Computed values

crystal  space group  system  method  calculated band-gap energy [eV]
intermetallic Rh5Ni  P4/mmm  (110) slab, t_film = 3.8 Å  BEEF-vdW  0.0
intermetallic Mg2TiAu3  P4/mmm  (110) slab, t_film = 6.7 Å  HSE06  0.0